compound & space group & case & theory & net magnetic moment of the vacancy supercell relative to the pristine supercell [μB] \\
\hline
Y2MgNiO6 & P21/c & neutral O vacancy & r²SCAN & 0.00 \\
rhombohedral Pd$_2$AuSe$_6$ & R$\bar{3}$ & neutral vacancy on the Se sublattice & r²SCAN+rVV10 & 0.00 \\